## MgCu$_2$Se$_2$ [#115], uniaxial ε_[100] = +1%, ε$_⊥$ = 0
rSCAN results
E(ε) − E(0): 0.577 meV per atom
tension-positive uniaxial stress: 0.940 GPa